DFT results

[DFT-LDA] Y₂CuGe (Amm2): theoretical bandgap = 0.00 eV
[r2SCAN meta-GGA] BaPt₂Zn₄ (I4/mmm): formation energy = -0.41 eV per atom